DFT results

compound  theory  E − E_initial [eV]
Si: the Si(001) surface with 1 N and 3 H added, structure e87e4b  DFT-r2SCAN  -0.43